Calculated properties

Formula & Symmetry & Case & Method & Remark & Result \\
\hline
an intermediate of the gas-phase ligand exchange Pt(CH2CHCH2)2 + SiCl(CH3)3 → Pt(CH2CHCH2)Cl + Si(CH2CHCH2)(CH3)3 & - & singlet, whose only reacting bonds are the old Pt-C and the new Pt-Cl & PBE0-D3(BJ)//ωB97X-D3(BJ) & not checked against measurements & enthalpy at 298 K relative to the separated reactants 43.7 kJ/mol \\
reaction of Si(OSiH3)2(OH)–OH (model compound for SiO2) with H3PO4 and the H3O⁺ ion that cleaves the Si–O linkage in water & - & 3 additional explicit water molecules, 1 M preassociated etchant, alternative associative pathway, not the lowest path found & PBE0-D3(BJ)/SMD//B3LYP-D4 & this method missed its lab check & Gibbs energy barrier at 25 °C (largest rise from the reactants or any minimum reached first) 64.9 kJ/mol \\
surface-fluorinated bixbyite Y2O3(111) (3.1 F_br/nm²) & - & C atom (in C5H7O2; bonded to O and 2 C; one of 2 alike) of reacted acetylacetone (enol) (split into C5H7O2 (on Y) and H (on O)), adsorption density 0.52 nm⁻² & r2SCAN on r2SCAN+rVV10 geometries & other products may be lower; less sure, as electrons probably drifted into a level that the hole pulls down & Bader charge of C (with the core hole, counting its charge) -0.33 e; adsorbate's gain of Bader electrons with the core hole (which overstates the charge transfer) 0.21 \\
the reaction Al(CH3)3* → Al(CH3)2* + CH3* on Al/Ni-terminated NiAl(110) precovered with 1.2 iPr-dad per nm² & - & 1.64 nm² cell, iPr-dad: 1,4-diisopropyl-1,4-diazabutadiene & rev-vdW-DF2 & this method missed its lab check on clean surfaces' barriers & activation barrier from the adsorbed reactant 0.19 eV; reverse activation barrier from the separately adsorbed products 0.30 eV; energy of the transition state relative to the gas-phase reactant -0.84 eV \\
ZnInGaO4 (indium gallium zinc oxide) & R3m & antimony on the zinc site, Δμ_i = 0 for all elements, relative to the elemental phases & HSE & not checked against measurements & formation energy with Fermi level in mid gap -0.14 eV; formation energy with Fermi level at valence band top (charge +1) 0.00 eV \\
HfZrO4 (HZO) & Pc & defect pair of scandium on the hafnium site and aluminum on the zirconium site, polar orthorhombic phase, Hf and Zr in alternate (001) planes, charge -1, spin 1/2, about C1 symmetry, nucleus: O with 1 Al at 1.98 Å, 1 Zr at 2.04 Å and 1 Hf at 2.13 Å, 2.5 Å from the atom with the most spin & HSE & this charge is never the stable one & principal ¹⁷O hyperfine value (smallest in size) -3.00 MHz; principal ¹⁷O hyperfine value (middle in size) -3.25 MHz; principal ¹⁷O hyperfine value (largest in size) -39.3 MHz; core-polarization part of the isotropic ¹⁷O hyperfine coupling 9.94 MHz \\
reactant complex of the gas-phase protolysis Mo((CH3)3CN)2(N(CH3)2)2 + HCOOH → Mo((CH3)3CN)2(N(CH3)2)(HCOO) + HN(CH3)2 & - & singlet spin state & ωB97X-D3(BJ) & - & Mo-N distance (bond that the reaction breaks) 2.02 Å; Mo-N Mayer bond order (bond that the reaction breaks) 0.69; H-O distance (bond that the reaction breaks) 1.03 Å; H-O Mayer bond order (bond that the reaction breaks) 0.83; Mo-O distance (bond that the reaction forms) 3.78 Å; Mo-O Mayer bond order (bond that the reaction forms) 0.02 \\
amorphous oxide of In and Zn in the atomic ratio 5:1 & - & In atom (neighbours O at 2.01, 2.03, 2.24 and 2.43 Å; nearest metal In at 2.99 Å; 3.12 Å from the defect) with the most spin in its sphere at an O vacancy holding one H (charge 0; as H on metal; the missing O was bonded to 3 In; nearest metals In at 2.1 Å, In at 2.1 Å, In at 2.2 Å, In at 3.1 Å and Zn at 3.5 Å) & LAK on r2SCAN geometries & a learned potential made the glass; the structure isn't a minimum in HSE06; it may ionize in a larger cell; this form is never the stable one in HSE06 & net s spin on the atom (in its PAW sphere) 0.098 electrons; net p spin on the atom (in its PAW sphere) 0.096 electrons; net d spin on the atom (in its PAW sphere) 0.000 electrons \\